Calculated properties

Compound; Space group; System; Method; Remark; Result
zero-bias MIM junction of FE ZrO2(001) (Pca2_1) with Mo(110) on both sides; -; 8 cation planes thick, bcc Mo strained to fit the film, abrupt single-domain model, polarization counted from cubic fluorite, with 1/2 N added for each outermost cation at its top interface, polarized away from the top interface; LDA on r²SCAN+rVV10 geometries; the same calculation in HSE06 missed its lab check; "φ_Bn at the interface where P points from the electrode into the film 1.24 eV; electron Schottky barrier height with polarization pointing toward the interface 1.17 eV; hole Schottky barrier height with polarization pointing away from the interface 2.58 eV; Schottky barrier for holes Φ_Bp (P toward the contact) 2.64 eV"
Mo; Im-3m; Ru-O pair (Ru on Mo's site and interstitial O), 108-site supercell, 4.84 Å apart, sharing 1 host neighbour, O beside 6 Mo; PBEsol on rescaled r²SCAN geometries; "not checked against measurements; the interaction reaches far, so further shells and periodic images may matter"; binding energy (positive for attraction) 0.237 eV
interstitial indium near the interface between amorphous HfO2 and the underlying amorphous InGaZn4O7; -; 6.0 Å into the amorphous HfO2 from interface 1, bonded to 6 O at charge +3, bonded to 1 Hf + 3 O at charge +1; HISS; "one site in one model; one charge is only metastable; the same calculation in HSE06 missed its lab check"; E_t − E_v (+3/+1), a-InGaZn4O7 4.33 eV
the reaction Rh(Cp)* → Rh(cyclo[CCHCHCHCH])* + H* on Al/Rh-terminated RhAl(110) precovered with 3.0 Cl per nm²; -; 1.01 nm² cell; harmonic transition-state theory on optB88-vdW//rev-vdW-DF2; the same calculation in rev-vdW-DF2 missed its lab check on clean surfaces' barriers; "log₁₀ of the forward rate constant k_f (s⁻¹) at 200 °C -2.2; log₁₀ of the forward rate constant k_f (s⁻¹) at 300 °C 0.4; log₁₀ of the forward rate constant k_f (s⁻¹) at 400 °C 2.2; log10 k_b (s⁻¹ per site, unit coverages) at 300 °C 4.2"
single Ir adatom at a type-A step edge (square microfacet) of Ti(0001); -; -; DFT (PBEsol); "the same calculation in r2SCAN+rVV10 missed its lab check on metal adatoms; the adatom is metastable, as it's lower once it enters or rearranges the surface"; E_ad at the lower side of the step edge (isolated-atom reference, negative = stable) -9.809 eV
β-gallium oxide; -; Si_Ga–Al_Ga pair, charge +1, at a 6-fold site of Ga and a 4-fold site of Ga, Cs symmetry, local vibrational mode: the highest of 4, mainly a stretch of O-Si; PBEsol at r²SCAN's lattice; its lab check passed, but had no case like this; vibrational frequency in the harmonic approximation 870 1/cm
(01-12) InF3 surface; -; ligand transfer F* + Ga(CH3)3 → CH3* + GaF(CH3)2, which hands CH3 to a top In atom (originally bonded to 6 F), 1.17 nm^2 surface supercell; rev-vdW-DF2//r²SCAN+rVV10; "r2SCAN+rVV10 missed its lab check on barriers; a higher saddle may lie on the way; the barrier may be largely the molecule's release from another site; the saddle may be that of another motion"; "transition state energy with respect to the separated reactants -0.64 eV; barrier for the reverse step, starting from the adsorbed products 0.62 eV"
reaction Ir(EtCp)(chd)* → Ir(cyclo[CH2CHCHCHCHCH])(EtCp)* + H* on Ir(111) precovered with 5.0 O per nm²; -; 1.61 nm² cell, chd: 1,3-cyclohexadiene; optB88-vdW//rev-vdW-DF2; "the same calculation in rev-vdW-DF2 missed its lab check on clean surfaces' barriers; an adsorbed state may be short-lived"; transition-state energy relative to the adsorbed reactant 0.49 eV
amorphous phase of In-Ga-Zn-O with 1:4:1 cation stoichiometry; -; O atom (bonded to 1 Ga and 2 Zn at 1.82 to 2.03 Å), undefected host, quenched structure no. 5; DFT (r2SCAN); "such values missed their lab check; a learned potential made the glass"; "NQCC C_Q for ¹⁷O 4.66 MHz; η_Q 0.47"
monoclinic zirconia; -; Ti_Zr–Hf_Zr pair, charge -1, spin 1/2, about C1 symmetry, nucleus: O with 2 Zr at 2.04 to 2.06 Å and 1 Ti at 2.06 Å, 2.06 Å from the atom with the most spin; hybrid DFT (HSE06); -; "¹⁷O A-tensor eigenvalue of smallest magnitude 0.65 MHz; oxygen-17 hyperfine interaction tensor eigenvalue with the middle absolute value 3.72 MHz; ¹⁷O principal hyperfine coupling constant (largest in magnitude) 4.17 MHz; core-polarization contribution to the ¹⁷O isotropic hyperfine coupling constant -1.00 MHz"
Fe segregant at the Ti-terminated Ru(0001)/TiN(111) coincidence interface; -; 1 solute per 1.01 nm², 16:13 surface unit cell match, twist angle 13.9°, TiN strain 0.3% and 0.3%; DFT (r2SCAN); "this method missed its lab check; an idealized interface, with no sites tried inside the TiN; the conductor would break within itself first"; "effect of solute on work of separation, per solute atom, Rice-Wang (positive = cohesion-enhancing, negative = embrittling), Ru-side fracture surface carrying the solute -0.26 eV; solute-induced change in work of separation, with the solute on the Ru side after fracture -0.04 J m⁻²"
4H-silicon carbide; -; Si_C–Si_C pair, 4H polytype, charge +1, spin 1/2, on the hexagonal site of C and the hexagonal site of C, about Cs symmetry, nucleus: C with 4 Si at 1.87 to 1.90 Å, 3.22 Å from the atom with the most spin, mean of 2 alike; r²SCAN on HSE06 geometries; -; net spin within the atom's Voronoi cell 0.091 electrons